DFT results

Within DFT (r2SCAN), tetragonal PdNiGeSi (P4mm) (+1.6% biaxial strain in the (100) plane, other dimensions held) is found to have a near-Fermi-level density of states (DOS, window half-width ≈ 0.2 eV) of 0.291 states/eV per atom.

cubic ScGe2TaO6 (Fm-3m) (at 1.5 GPa) was studied in TPSS (remark: doubtful), where its hole effective mass (harmonic mean over directions) equals 1.560 m0.

Within DFT (PBEsol), trigonal LuTiSeO6 (P312) is found to have a near-Fermi-level density of states (DOS, window half-width ≈ 0.2 eV) of 0.491 states/eV per atom.

orthorhombic copper(I) tetrachloroaluminate (CuAlCl4) (Cmmm) was studied in PBE+D4+U (remark: doubtful), where its hole effective mass (harmonic mean over directions) equals 1.686 m0.

Within MACE-MPA-0 (machine-learned potential), tetragonal ordered Sr0.5Ba0.5H2 (P4/mmm) is found to have a V/N of 18.8 Å³ per atom.

cubic PtInGa (F-43m) was studied in DFT (PBEsol), where its near-Fermi-level density of states (DOS, window half-width ≈ 0.2 eV) equals 0.386 states/eV per atom, its avg. Fermi velocity v_F equals 10.73 10⁵ m/s, its G_H equals 23.39 GPa, its isotropic Young's modulus in the Voigt–Reuss–Hill (VRH) scheme equals 65.72 GPa, its elastic stiffness coefficient c11 equals 144.1 GPa and its elastic stiffness coefficient c12 equals 100.8 GPa.

tetragonal MgSnO2 (P4mm) was studied in DFT (LDA), where its E_form equals -2.01 eV per atom.

hexagonal HfMoN2 (P-6m2) (+1.5% biaxial strain in the (11-20) plane) was studied in WC, where its near-Fermi-level density of states (DOS, window half-width ≈ 0.2 eV) equals 0.592 states/eV per atom.

Within DFT (LDA), cubic Ca4SiIBr3 (P-43m) is found to have an E_form of -1.36 eV per atom.

Within GFN1-xTB (tight binding), cubic Ti4C3N (Pm-3m) is found to have a bulk modulus of 265 GPa.

monoclinic GeAs2S2Te2 (Cm) (at 6 GPa) was studied in DFT (PBEsol), where its V/N equals 21.6 Å³ per atom.

Within DFT (PBE), rhombohedral Cu6InAuS4 (R-3) (remark: doubtful) is found to have a near-Fermi-level density of states (DOS, window half-width ≈ 0.4 eV) of 0.211 states/eV per atom.

monoclinic Ti2ZrMoC4 (C2/m) (-1.5% biaxial strain in the (001) plane) was studied in DFT (PBE), where its V/N equals 10.6 Å³ per atom.

Within mBJ, hexagonal AuAlS2 (P63/mmc) is found to have a conduction-band effective mass of 0.35 m0.

2H-tungsten diselenide was studied in GFN1-xTB (tight binding), where its conduction-band effective mass equals 0.56 m0.

monoclinic Ga6PSb5 (Cm) was studied in DFT (PBEsol), where its V/N equals 27.0 Å³ per atom.